DFT results

compound	space group	system	method	result
ZnTi₂GeS₆	P3̄m1, no. 164	-	r2SCAN+rVV10	cell volume per atom 18.3 Å^3/atom
CoIr2S5	P21/m	no spin	r2SCAN+rVV10	enthalpy of formation -0.46 eV atom⁻¹
Mo₃C₂P	P6̄m2, no. 187	-	DFT (r2SCAN)	calculated band gap 0.00 eV
Cs₂ZnOF₂	Cmcm, no. 63	-	G0W0 from HSE06	lowest direct QP gap from one-shot GW starting from HSE06 5.29 eV; minimum direct gap minus fundamental gap (G0W0 on HSE06) 0.00 eV
HfMn₂Be₃	P6/mmm, no. 191	-	DFT (r2SCAN)	crystallographic density D_x 7.07 g/cc; energy above the convex hull of competing phases 139 meV per atom; E_coh 4.13 eV atom⁻¹; density of states at the Fermi energy 0.07 per eV per atom
α-MnO₂	-	-	r2SCAN+U	maximum altermagnetic splitting ΔE_max 0.30 eV; avg. altermagnetic splitting ΔE_avg 0.056 eV; stabilization energy of the best altermagnetic state over the best non-altermagnetic state 8.8 meV per magnetic atom
LiMn₂Hg	Fm3̄m, no. 225	-	DFT (r2SCAN)	net magnetic moment μ 0.00 μB/atom
Au2InSn2Si3	R-3m	-	DFT (r2SCAN)	crystallographic density D_x 7.45 g/cc; energy above the convex hull of competing phases 84 meV per atom; E_coh 3.75 eV atom⁻¹; density of states at the Fermi energy 0.24 per eV per atom